DFT results

C15 ZrZn$_2$; r2SCAN meta-GGA; ρ 7.41 g/cm^3; ΔE vs. competing phases -52 meV/atom; atomisation energy per atom 3.25 eV/atom; total DOS at the Fermi energy 0.44 per eV per atom; vs experiment: density = 7.16 g/cm³ (cubic)
elpasolite Cs2NaYBr6 [Fm-3m]; r2SCAN+rVV10; ρ 4.04 g/cm^3; ΔE vs. competing phases -11 meV/atom; atomisation energy per atom 3.70 eV/atom; vs experiment: Cs2NaYBr6 (Fm-3m): density = 3.9 g/cm³ (Ce-doped)